DFT (PBE) predicts that the point defect Vac(Mg)^0 (site 1 of 2) in MgZn2O3 (space group R3) (supercell size: 24 atoms) (remark: doubtful: the moment doesn't fit the electron count, so bands are partly filled on this k-mesh) has a total spin moment per cell of 1.84 Bohr magnetons and a largest single-site spin moment (m_max) of 0.299 Bohr magnetons.

DFT-LDA gives the (001) surface of MnSe (space group Fm-3m) (10.2 Å film) a γ_surf of 0.5 J/m².

r2SCAN meta-GGA gives PbFCl-type SrFBr (100) (6.3 Å slab) a γ_surf of 0.6 J/m².

DFT (PBEsol) gives the point defect In(Ge) (4-fold site) in a sheet of Ge2PbC3 (+1.2% in-plane biaxial strain, 25% In doping) a N(E) within ~0.4 eV of E_F of 0.245 states/eV per atom.